Calculated properties

Formula  Symmetry  Theory  Photon-energy span of the optically clear window above the lowest-lying plasmon mode [eV]  Width of the photon-energy interval showing hyperbolic behaviour [eV]  C*  Lightness index L*  Redness (a*)  CIELAB b*
Ba2O  No. 129  r2SCAN  0.00  0.35  3  67  0.00  3
SiTeTh  No. 139  r2SCAN  0.00  0.59  8  69  -1  -8
Ni15O16  R-3m  r2SCAN  0.00  0.09  12  58  0.00  -12
Y2BiO2  I4/mmm  r2SCAN  0.40  1.96  47  69  28  38
La3PTe2  No. 12  r2SCAN  0.00  0.00  12  53  -7  -10
Sr3Bi2O  Cmcm  r2SCAN+rVV10  0.24  2.11  21  67  -2  20
antiperovskite Ho3InN  -  r2SCAN  0.39  0.00  7  79  -2  6
La3Al2O7  I4/mmm  r2SCAN  0.03  0.42  10  38  6  -8